Computed values

Compound & Space group & System & Method & Remark & Electron affinity (EA) [eV] \\
\hline
triclinic Bi$_6$MgNb$_3$O$_{18}$ & P1 & (100) surface, outermost layer O, subsurface Bi, from the bulk band edges & HSE & - & 6.0 \\
ZnBeSe2 & Pmc21 & (100) surface, ending in ZnSe over BeSe, from the bulk band edges & r²SCAN & - & 2.8 \\
tetragonal Ti$_2$Pt$_2$AlSb & I-42d & (001) surface, outermost layer Ti$_2$AlSb, subsurface 2 Pt, from the bulk band edges & HSE & - & 3.2 \\
hexagonal Tb$_3$WO$_6$(BO$_3$) & P6$_3$ & (10-10) surface, outermost layer O, subsurface O and O, from the bulk band edges & HSE & 4f levels left out & 3.3 \\
C7H12AgNO3S & C2 & (100) surface, ending in H over C, half a plane of H, Ag, S and H, from the bulk band edges & r2SCAN+rVV10 & - & 1.2 \\
rhombohedral gadolinium oxyfluoride & - & (01-12) surface, outermost layer OF, subsurface Gd, from the bulk band edges & r²SCAN & - & 1.7 \\
MgAl2S4 & Pnma & (010) surface, ending in half a plane of AlS2 over MgAlS2, from the bulk band edges & r²SCAN & - & 3.8 \\
orthorhombic ordered MgTe$_{0.75}$S$_{0.25}$ & Pmn2$_1$ & (010) surface, outermost layer Mg$_2$Te$_2$, subsurface MgS, from the bulk band edges & r2SCAN+rVV10 & - & 3.2 \\
orthorhombic ordered Mg$_{0.4}$Cd$_{0.2}$Zn$_{0.4}$Se & Imm2 & (100) surface, outermost layer Mg$_2$CdZn$_2$Se$_5$, subsurface Mg$_2$CdZn$_2$Se$_5$, from the bulk band edges & HSE & - & 3.8 \\
rhombohedral AlCr$_3$VS$_8$ & R3m & (11-20) surface, outermost layer half a layer of Cr$_2$S$_4$, subsurface AlCrVS$_4$, from the bulk band edges & r²SCAN & - & 5.5 \\
tetragonal LaYV$_2$O$_8$ & I-4m2 & (101) surface, outermost layer Y, subsurface 2 O, from the bulk band edges & r²SCAN & - & 2.9 \\
C8H10Cl2MnN4O2 & C2/c & (110) surface, ending in Cl over half a plane of H and H, from the bulk band edges & HSE & - & 3.8 \\
tetragonal Ag$_2$CuPS$_4$ & I-4 & (001) surface, outermost layer Cu (out of AgCu), subsurface 2 S, from the bulk band edges & HSE & - & 3.5 \\
monoclinic tellurium dioxide & C2/c & (110) surface, outermost layer O, subsurface Te, from the bulk band edges & r2SCAN+rVV10 & - & 2.8 \\
triclinic Cs$_2$Al$_2$O(PO$_4$)$_2$ & P-1 & (001) surface, outermost layer O, subsurface Cs, from the bulk band edges & HSE & - & 0.8 \\
FeTi2O2(PO4)2 & P21/c & (100) surface, ending in half a plane of Fe over O, from the bulk band edges & HSE & - & 4.2 \\